Simulation summary

[r2SCAN] Fe3NiPd4 (I4/mmm): E_form = -0.12 eV atom⁻¹
[SevenNet-0 (machine-learned potential)] Co2NiCuAl4 (Pmm2): E_form = -0.54 eV atom⁻¹